Calculated properties

compound  space group  system  functional  remark  result
PtTe2  P-3m1  Na substituting for Pt, 1 in 9  DFT (LDA)  doubtful: it includes the strain energy of another functional's geometry  substitution energy E_sub 0.92 eV
ZnPd2Y3  #164  (10-10) slab, 4.3 Å film  DFT-HSE06  -  density of electronic states g(E) within roughly 0.2 eV on either side of the Fermi level 0.666 states/eV per atom
gamma-Y2Si2O7  -  B_Si, 1 in 8  SevenNet-l3i5 (machine-learned potential)  -  substitution energy E_sub 3.77 eV
NbNi4P2  P42/mnm  (001) surface, 5.3 Å film  SOGGA  -  work function Φ 4.74 eV
Ti3MoRh2  P4/mmm  (110) surface, 6.6 Å film  DFT-HSE06  -  calculated Eg 0.00 eV
Ag3AuBa8  #166  neutral V_Ba (next to 3 Ag), 24-atom cell  r2SCAN+SOC  -  density of electronic states g(E) within roughly 0.4 eV on either side of the Fermi level 1.084 states/eV per atom
Sn9Y2Mg  #123  Lu_Y, 1 in 4  DFT-HSE06  -  substitution energy E_sub 0.47 eV
LiKS  -  slab cut parallel to the (100) plane, about 13 Å thick, with Cs for the outermost K  DFT-PBEsol  -  EA 1.16 eV
V4ZrHf  #216  Ta_Hf, 1 in 4  DFT-PBEsol  -  density of electronic states g(E) within roughly 0.4 eV on either side of the Fermi level 1.768 states/eV per atom
AlNi3  #59  (100) slab, 6.1 Å film  DFT-r2SCAN  -  ⟨dNN⟩ 2.446 Å; film thickness (nucleus to nucleus) 4.064 Å; shortest nearest-neighbor distance 2.432 Å
SnPb3S2Se2  #123  (110) slab, 14.9 Å film  DFT-PBEsol  -  surface energy γ 0.28 J/m2
Pd7Fe  #225  -  r2SCAN+rVV10  -  density of electronic states g(E) within roughly 0.4 eV on either side of the Fermi level 0.985 states/eV per atom; spin polarisation near the Fermi level -49.43 %; largest single-site spin moment (m_max) 3.636 μ_B
chalcopyrite CdGeP2  -  Sc_Cd, 1 in 8  DFT-PBEsol  doubtful: it includes the strain energy of another functional's geometry  substitution energy E_sub -0.89 eV
MoTaZr2C4  #160  (11-20) slab, 8.0 Å film  HISS  doubtful: it includes the strain energy of another functional's geometry  surface energy γ 3.19 J/m2
MnSc6As2  #189  -  DFT-HSE06  -  calculated Eg 0.00 eV
PtTe5  #10  (100) slab, 20.4 Å film  DFT (LDA)  -  work function Φ 4.97 eV